DFT results

Compound & Space group & Case & Theory & Remark & ΔE$_{sub}$ [eV] \\
\hline
ordered PbS$_{0.2}$Se$_{0.8}$ & I4/m, #87 & Ge incorporated on the Pb sublattice (next to 2 S and 4 Se), 1 of 15 replaced & HSE06 & doubtful: it includes the strain energy of another functional's geometry & 1.06 \\